First-principles data

At the MACE-MPA-0 (machine-learned potential) level, Ta (space group Fd-3m) shows a ΔE relative to Cccm of 25.18 meV per atom.